We ran HSE06-D3(BJ) on r2SCAN+rVV10 geometries on an antiparallel bilayer of H-WTe2 on GaS midway between AbbA BaB and AbbA CbC stacking (sites lettered from the bottom, anions in capitals, strained to a common lattice) (remark: not checked against measurements; sensitive to the layer spacing, which this method didn't relax) and found that its energy relative to AbbA BaB stacking is 32.18 meV per unit cell.